Simulation summary

c-Hf3N4; LDA (remark: doubtful); mean electronic relative permittivity 10.94; long-wavelength refractive index (mean over directions) 3.308
CsKYInCl6 [No. 146]; PET-MAD-S 1.6 (machine-learned potential); shear modulus (Hill average) 5.71 GPa; Young's modulus (Hill average) 15.32 GPa; elastic constant C11 28.72 GPa; elastic constant C12 15.17 GPa; elastic constant C13 11.14 GPa; elastic constant C33 18.72 GPa
La2Cl3I3 [P-6]; GGA-PBEsol (remark: without LO-TO splitting); highest zone-center phonon 226 cm⁻¹
KBa2O6At [No. 148]; optB86b-vdW; electron effective mass 0.73 electron masses